Simulation summary

According to DFT (PBEsol), the point defect Sb_Mg in Cs3MgH5 in I4/mcm, No. 140 (1 out of 4) has a substitution energy of 2.35 eV.
At the DFT (PBEsol) level, the point defect V_Ga^{0} (site 2 of 3) in Ba2Pt3PdGa4 in C222, No. 21 (relative to the pure elements, supercell of 30 atoms) shows an E_form of 1.66 eV.
According to hybrid DFT (HSE06), the point defect Mg_Ag in Ag2MnF5 in C2/c, No. 15 (1 out of 8) (remark: doubtful: two programs disagree under PBEsol) has a substitution energy of -5.50 eV.
At the r2SCAN0 level, Y6ScInN8 in P2/m, No. 10 shows a theoretical largest gap near EF of 2.460 eV and a theoretical energy gap between occupied and unoccupied states of 2.460 eV.
At the vdW-DF-cx level, a (010)-oriented NbWPd2Si2 surface in P21/m, No. 11 (d_slab = 7.4 Å) shows a DOS near EF (about ±0.2 eV) of 0.689 states/eV per atom.
According to PET-OMat-S (machine-learned potential), a (010)-oriented SrRhZn surface in Pnma, No. 62 (d_slab = 9.0 Å) has a surface energy of 0.69 J m-2.
According to N12, the point defect Ga_Pt^{0} in Ir3PtGa4 in P4/mmm, No. 123 (relative to the pure elements, supercell of 32 atoms) (remark: doubtful: it includes the strain energy of another functional's geometry) has an E_form of 1.79 eV.
At the DFT (r2SCAN) level, In3GaP4 in I212121 shows a lattice constant a of 5.788 Å, a unit-cell parameter b of 5.805 Å and a c-axis lattice parameter of 23.12 Å.
At the DFT (r2SCAN) level, Mg substituting for Tl in HgTl2SnI4 in C2/m (16.7% Mg) shows a lattice constant a of 13.80 Å, a unit-cell parameter b of 5.029 Å, a c-axis lattice parameter of 9.678 Å, a mean dopant-site bond length (CN = 8) of 3.456 Å and a volume change per atom of -0.435 %.
At the DFT (r2SCAN) level, a (100)-oriented LaCoGe3 surface in I4mm, No. 107 (d_slab = 8.6 Å) shows a DOS near EF (about ±0.2 eV) of 0.559 states/eV per atom.
According to SOGGA, Bi substituting for Ti in C54 TiSi2 in Fddd (1 in 12) (remark: doubtful: it includes the strain energy of another functional's geometry) has a substitution energy of 5.98 eV.
According to hybrid DFT (HSE06), a (100)-oriented Cd5HgTe6 surface in C2, No. 5 (d_slab = 13.8 Å) has a theoretical smallest valence-to-conduction band gap at the same k-point of 1.735 eV.